Calculated properties

We ran HSEsol on the (100) surface of FeRhCu2 (space group I-4m2) (7.3 Å film) and found that its E_vac − E_F is 4.5 eV.
When the (001) surface of Au3In2Bi2 (space group C2/m) (17.2 Å film) is calculated with r2SCAN+D3(BJ)+SOC, the E_vac − E_F is 4.0 eV.
We ran mBEEF on the (110) facet of MgTiZn2 (space group Fm-3m) (film thickness 8.9 Å) and found that its E_vac − E_F is 4.5 eV.
We ran DFT-r2SCAN on the (100) facet of Ta2Mo (space group P4/nmm) (film thickness 8.0 Å) and found that its E_vac − E_F is 3.8 eV.
We ran GAM on the (100) facet of Pt4Ni4Ga (space group I4/mmm) (film thickness 7.8 Å) and found that its E_vac − E_F is 4.6 eV.
When a (001) film of MgYPd (about 13 Å thick (on the ordered crystal's own axes), with Yb for the outermost Y) is calculated with DFT-HSE06, the E_vac − E_F is 2.8 eV.
When the (100) facet of YOs2Si2 (space group I4/mmm) (film thickness 6.2 Å) is calculated with r2SCAN+SOC, the E_vac − E_F is 4.4 eV.
We ran DFT-r2SCAN on the (010) facet of WMoIrAg (space group Pmm2) (film thickness 6.7 Å) and found that its E_vac − E_F is 5.0 eV.
We ran r2SCAN+rVV10 on the (001) facet of Ti5CN4 (space group I4/mmm) (film thickness 10.6 Å) and found that its E_vac − E_F is 2.7 eV.
We ran DFT (LDA) on the (001) facet of CuTeSe (space group P213) (film thickness 9.4 Å) and found that its E_vac − E_F is 5.2 eV.
When the (311) surface of L12 Fe3Ga (space group Pm-3m) (4.3 Å film) is calculated with DFT-r2SCAN, the E_vac − E_F is 4.6 eV.
We ran DFT-HSE06 on the (110) surface of Ba3O2 (space group I41md) (10.9 Å film) (remark: doubtful) and found that its E_vac − E_F is 2.0 eV.
We ran DFT-PBEsol on the (100) facet of Li2PtF6 (lithium hexafluoroplatinate(IV)) (space group P42/mnm) (film thickness 7.0 Å) and found that its E_vac − E_F is 8.0 eV.
We ran r2SCAN+SOC on the (10-10) facet of β-niobium hemicarbide (space group P-31m) (film thickness 15.6 Å) and found that its E_vac − E_F is 3.5 eV.
When the (110) facet of GaAlGe (space group F-43m) (film thickness 4.4 Å) is calculated with DFT (LDA), the E_vac − E_F is 4.5 eV.
When the (110) facet of YGe3 (space group Cmcm) (film thickness 3.9 Å) is calculated with HISS, the E_vac − E_F is 3.3 eV.